DFT results

Crystal & Symmetry & System & Theory & Remark & Density of states within about 0.2 eV of the Fermi level [states/eV per atom] \\
\hline
CoNiGeSi & P21/m & -1.5% biaxial strain in the (001) plane & LDA & doubtful: the average over energy may be far from the value at the Fermi level itself, and can even change the other way & 0.387 \\